Computed values

- Ba2SnO4 in Pbam: DFT-PBE total (electronic + ionic) dielectric constant 17.3
- ZrSiC2 in R3m, (11-20) surface, 9.9 Å film: PBE+rVV10L ionization energy 3.69 eV
- (111) L12 HfRh3 surface, 9.0 Å thin film: PET-OMat-S (machine-learned potential) surface energy σ 1.93 J/m^2
- AlB2N3 in I-4m2, Ge substituting for Al, 1 in 5: MACE-MPA-0 (machine-learned potential) substitution energy E_sub 3.45 eV
- WMoSe2Te2 in Pm: DFT-PBE near-Fermi-level density of states (DOS, window half-width ≈ 0.4 eV) 0.303 states/eV per atom
- WSTe in R3m, two-dimensional structure, thickness of 2 layers: DFT (LDA) (remark: doubtful) conduction band minimum below the vacuum level 3.19 eV
- 3R-ZrCl2 in R3m, sheet, 2 layers: HSE06@PBE ionization energy 4.09 eV
- NiSi2 in Fm-3m, (111) surface, 15.5 Å film: PW91 (remark: doubtful: it includes the strain energy of another functional's geometry) surface energy σ 0.94 J/m^2
- (010) AgCuGeSe3 surface in Cm, 6.2 Å thin film: PBE+D3 conduction band minimum below the vacuum level 4.36 eV
- yttrium scandium nitride (YScN2) in P4/mmm: DFT-PBE shear modulus (VRH average) 131.9 GPa, Hill Young's modulus E_H 315.7 GPa, mixing energy relative to ScN and YN in the Fm-3m structure 83.63 meV/atom, ν_H 0.197, polycrystalline longitudinal sound velocity 8.297 km s⁻¹, transverse elastic wave velocity in the polycrystal 5.098 km s⁻¹
- BiSbSTe2 in R3m, two-dimensional structure, thickness of 2 layers: MS2 (remark: doubtful) conduction band minimum below the vacuum level 4.04 eV
- Ge3Sn in P-4m2, Al substituting for Ge (next to 4 Ge), 8.33% Al: DFT (LDA) near-Fermi-level density of states (DOS, window half-width ≈ 0.4 eV) 0.205 states/eV per atom
- In3PAsSb in Imm2: PBE+D3(BJ) (remark: doubtful: it includes the strain energy of another functional's geometry) E_form -0.11 eV per atom
- Fe2SiO4 spinel, germanium incorporated on the silicon sublattice, substituted fraction x = 1/4: DFT-PBE near-Fermi-level density of states (DOS, window half-width ≈ 0.4 eV) 0.444 states/eV per atom, DOS spin polarization near E_F -99.85 %, net spin magnetic moment per cell 32 μ_B, max. atomic spin moment m_s 3.590 μ_B
- (010) Sb2Te3 surface in Immm, 9.4 Å thin film: DFT (LDA) (remark: doubtful: it includes the strain energy of another functional's geometry) surface energy σ 0.38 J/m^2
- Ba2Sr2HfZr3O12 in P-1: DFT-HSE06 (remark: doubtful: it includes the strain energy of another functional's geometry) mixing energy relative to BaSrHf2O6 and BaSrZr2O6 in the Cmcm structure 0.231 meV/atom
- Mg3BN3 in P63/mmc, silicon incorporated on the boron sublattice, substituted fraction x = 1/8: AM05 (remark: doubtful: it includes the strain energy of another functional's geometry) substitution energy E_sub 2.56 eV
- osmium oxide (OsO3) in Pm-3m, nitrogen incorporated on the oxygen sublattice, substituted fraction x = 1/24: DFT-PBE unit-cell parameter a 3.759 Å, average bond length at the dopant site (2 nearest neighbors) 1.825 Å, atomic volume change ΔΩ/Ω_0 0.103 %
- Zn3SiSe in P3m1, two-dimensional structure, layer count 1: rev-vdW-DF2 near-Fermi-level density of states (DOS, window half-width ≈ 0.2 eV) 0.280 states/eV per atom
- Zn3CdS4 in P-43m: DFT-PBEsol mixing energy relative to CdS and ZnS in the F-43m structure 14.28 meV/atom
- Al3In9S14 in Pm: PET-OMat-S (machine-learned potential) E_form -0.59 eV per atom
- VSeO4 in P21/c: DFT-HSE06 (remark: doubtful) computed largest eigenvalue gap in the neighborhood of the Fermi level 3.131 eV
- InB5N6 in P31m: PET-MAD-S 1.6 (machine-learned potential) shear modulus (VRH average) 235.6 GPa, Hill Young's modulus E_H 572.1 GPa, highest Gamma-point phonon wavenumber of the calculated cell 1100 1/cm, mixing energy relative to InN and BN in the P63mc structure 273.4 meV/atom, ν_H 0.214, polycrystalline longitudinal sound velocity 11.47 km s⁻¹
- (11-20) CuPt-ordered Ga2PAs surface, 6.0 Å thin film: PBE+D3(BJ)+SOC ionization energy 5.21 eV